According to DFT-PBE, ErPdSn2 [Cmcm, no. 63] has a density of 9.29 g/cm³, an energy above competing phases of 43 meV/atom and a states at Fermi level of 0.34 per eV per atom.

At the DFT (r2SCAN) level, Li3LuF6 [Cmc21] shows a density of 4.73 g/cm³, an energy above competing phases of 105 meV/atom and a cohesive energy of 5.00 eV/atom.